Computed values

Sr2NiZnN (P4/mmm) / MS-B86bl / near-Fermi-level density of states (DOS, window half-width ≈ 0.4 eV): 0.714 states/eV per atom
FeAlGe (P4/nmm) / r²SCAN / near-Fermi-level density of states (DOS, window half-width ≈ 0.4 eV): 0.566 states/eV per atom
HfTaS2Se2 (P2/m) / LDA / near-Fermi-level density of states (DOS, window half-width ≈ 0.4 eV): 0.396 states/eV per atom
LaYSc2Sb2 (Imma) / BEEF-vdW / near-Fermi-level density of states (DOS, window half-width ≈ 0.4 eV): 1.063 states/eV per atom / excess enthalpy over a mechanical mixture of P4/nmm YScSb and P4/nmm LaScSb: 16.90 meV per atom